With r2SCAN+rVV10, we obtain for the reaction O-H* + InEt3 → O-InEt2* + C2H6 (first ligand exchange) on α-cristobalite SiO2(101) with 4.9 single silanols per nm² (1.63 nm² cell) a slab HOMO energy vs. vacuum before reaction of -8.31 eV, a pre-reaction slab LUMO (vs. vacuum) of -1.59 eV and a change in outward dipole moment per cell from the initial surface to the transition state of 0.27 e Å.
Calculations on the reaction Si-H* + Si(NMe2)4 → Si-Si(NMe2)3* + HNMe2 (ligand exchange on a hydrogen-ended surface) on (2×1) dimer reconstruction of silicon (100) bearing one chemisorbed hydrogen atom on each dimer atom (simulation cell of area 1.18 nm²) with r2SCAN+rVV10 (remark: its k-points omit Γ, so the gap may be too wide) yield a slab HOMO energy vs. vacuum before reaction of -5.26 eV, a pre-reaction slab LUMO (vs. vacuum) of -3.56 eV, an E_HOMO − E_vac of the slab after the reaction step with any gaseous product removed of -4.69 eV and a post-reaction slab LUMO (vs. vacuum, any volatile product removed) of -3.00 eV.
With r2SCAN+rVV10, we obtain for the etch step (*Ge)2(*GeH)Ge(SH) + HCl(g) → (*Ge)2(*GeH)GeCl + H2S(g) (HCl replacing SH) on Ge(100)-(2×1) saturated with coadsorbed SH and H (one of each per dimer, SH in a same-side arrangement along the row) (at the Ge initially bonded to S at 2.27 Å and to Ge at 2.45, 2.46 and 2.51 Å, breaking its 2.27 Å bond, 1.28 nm² cell) (remark: its k-points omit Γ, so the gap may be too wide) a slab HOMO energy vs. vacuum before the reaction step of -5.39 eV, an E_LUMO (slab, before reaction, vs. vacuum) of -4.02 eV and a vacuum-referenced energy of the slab's highest occupied state after reaction and desorption of any volatile product of -5.49 eV.
Calculations on the reaction O-H* + O-BCl2* → (O)2BCl* + HCl (later ligand exchange; following O-H* + BCl3 → O-BCl2* + HCl; the grafted B is bonded to two O of the surface) on monoclinic HfO₂(001) hydroxylated to 7.6 bridging OH/nm² (simulation cell of area 1.06 nm²) with r2SCAN+rVV10 yield an E_HOMO − E_vac of the slab after the reaction step with any gaseous product removed of -7.13 eV, a post-reaction slab LUMO (vs. vacuum, any volatile product removed) of -2.44 eV and a net change over the step in the simulation cell's out-of-plane dipole (positive outwards, initial surface to final surface, any gas-phase product removed) of 0.35 e Å.
With r2SCAN+rVV10, we obtain for the reaction N-Ti(NH2)(NMe2)2* + NH3 → N-Ti(NH2)2(NMe2)* + HNMe2 (co-reactant's ligand exchange; following N-H* + Ti(NMe2)4 → N-Ti(NMe2)3* + HNMe2 and then N-Ti(NMe2)3* + NH3 → N-Ti(NH2)(NMe2)2* + HNMe2; the grafted Ti is bonded to one NH of the surface) on (0001) face of β-Si₃N₄ bearing 6.0 NH₂ and 6.0 NH per 100 Å² (simulation cell of area 1.50 nm²) an E_HOMO − E_vac of the slab after the reaction step with any gaseous product removed of -4.26 eV, a post-reaction slab LUMO (vs. vacuum, any volatile product removed) of -1.45 eV and a net change over the step in the simulation cell's out-of-plane dipole (positive outwards, initial surface to final surface, any gas-phase product removed) of 0.10 e Å.
With r2SCAN+rVV10, we obtain for the reaction N-GaMe2* + N2H4 → N-GaMe(NHNH2)* + CH4 (co-reactant's ligand exchange; following N-H* + GaMe3 → N-GaMe2* + CH4; the grafted Ga is bonded to one N and one NH2 of the surface) on GaN(101̄0) with NH₂ and H coadsorbed on all surface Ga and N sites, respectively (one per site) (simulation cell of area 0.99 nm²) a slab HOMO energy vs. vacuum before reaction of -5.17 eV, a pre-reaction slab LUMO (vs. vacuum) of -2.61 eV, an E_HOMO − E_vac of the slab after the reaction step with any gaseous product removed of -5.17 eV and a post-reaction slab LUMO (vs. vacuum, any volatile product removed) of -2.60 eV.
With r2SCAN+rVV10, we obtain for the reaction O-SiH(NMe2)2* + H2O → O-SiH(NMe2)(OH)* + HNMe2 (co-reactant's ligand exchange; following O-H* + SiH(NMe2)3 → O-SiH(NMe2)2* + HNMe2; the grafted Si is bonded to one O of the surface) on hydroxylated α-Al2O3(0001), with 15.3 bridging OH per nm² (1.37 nm² cell) an E_HOMO − E_vac of the slab after the reaction step with any gaseous product removed of -5.48 eV, a post-reaction slab LUMO (vs. vacuum, any volatile product removed) of -0.79 eV and a net change over the step in the simulation cell's out-of-plane dipole (positive outwards, initial surface to final surface, any gas-phase product removed) of -0.33 e Å.
With r2SCAN+rVV10, we obtain for the reaction Zn(C2H5)2(g) → ZnC2H5* + C2H5* (dissociative adsorption; ZnC2H5 goes to the As atom and C2H5 to the Al atom) at two bonded surface atoms (bare Al and bare As) on AlAs(110) (clean surface) (simulation cell of area 1.36 nm²) (remark: its k-points omit Γ, so the gap may be too wide) a slab HOMO energy vs. vacuum before reaction of -5.81 eV and a pre-reaction slab LUMO (vs. vacuum) of -3.97 eV.
Calculations on the reaction CH2CH(CH3)2* → H* + CH2C(CH3)2(g) (β-hydride elimination; the group's β H atom goes to a surface Ge atom that is two bonds from its site) at the two atoms of one dimer (Ge-CH2CH(CH3)2 and Ge-H) on Si(001)-2×1 topped by a layer of Ge and otherwise clean (simulation cell of area 2.36 nm²) with r2SCAN+rVV10 (remark: a state with two lone dangling bonds may have a lower, spin-polarized form; its k-points omit Γ, so the gap may be too wide) yield an E_HOMO − E_vac of the slab after the reaction step with any gaseous product removed of -5.24 eV and a post-reaction slab LUMO (vs. vacuum, any volatile product removed) of -4.42 eV.
With r2SCAN+rVV10, we obtain for the etch step (*NH)2(*O)Si(OH) + H2O(g) + H2O(g) → (*NH)2Si(OH)2 + *OH + H2O(g) (H2O breaking the Si-O back bond, with a second H2O as the proton's relay) on Si₂N₂O (amorphous, surface groups per nm²: 1.7 NH₂, 3.4 OH, 3.4 NH) (Si site with initial bond lengths Si-O 1.62, 1.66 Å and Si-N 1.70, 1.73 Å, breaking the 1.66 Å bond, 1.18 nm² cell) (remark: one patch of a glass that a learned potential made; one site of one small amorphous model; the surface is metastable, as it has a lower form) a slab HOMO energy vs. vacuum before the reaction step of -5.58 eV, an E_LUMO (slab, before reaction, vs. vacuum) of -1.15 eV, a change in outward dipole moment per cell from the initial surface to the transition state of 0.25 e Å and a partial atomic charge (Hirshfeld) of the reacting Si in the transition structure of 0.50 e.
With r2SCAN+rVV10, we obtain for the etch step Br2(g) → Br (on 1 O) + Br (on 2 In) (Br2 breaking its Br-Br bond) on bare bixbyite In2O3(111) (1.78 nm² cell) a slab HOMO energy vs. vacuum before the reaction step of -6.52 eV, an E_LUMO (slab, before reaction, vs. vacuum) of -5.13 eV and a change in outward dipole moment per cell from the initial surface to the transition state of -0.18 e Å.